Simulation summary

r2SCAN+U gives rhombohedral LiMn2SbO6 [No. 146] a shortest Mn–O bond length of 1.91 angstrom, a shortest Sb–O bond length of 1.97 angstrom and a shortest Li–O bond length of 2.05 angstrom.
r2SCAN+rVV10 gives trigonal LiPuSnCl6 [No. 163] a shortest Li–Cl bond length of 2.56 angstrom, a shortest Pu–Cl bond length of 2.72 angstrom and a shortest Sn–Cl bond length of 2.84 angstrom.